Computed values

| compound | symmetry | method | theoretical electronic band gap [eV] |
|---|---|---|---|
| LiAlSiSe<sub>4</sub> | I-4 | r²SCAN+rVV10 | 3.0 |
| NaN<sub>5</sub> | Cm | HSE06 | 7.2 |